{"formula": "gas-phase silyl group transfer between VCl₄ and SiHCl₃ producing V(SiCl₃)Cl₃ and HCl", "xc": "ωB97X-D3(BJ)", "bond length r(V–Cl) (reactant 1, reacting bond) [Å]": 2.12, "Mayer bond index for the V-Cl bond that reacts in the first reactant": 1.20, "Hirshfeld charge of V in the first reactant [e]": 0.34, "reacting H-Si bond distance in reactant 2 [Å]": 1.47, "second-reactant Mayer bond order for the H–Si bond that undergoes reaction": 0.94}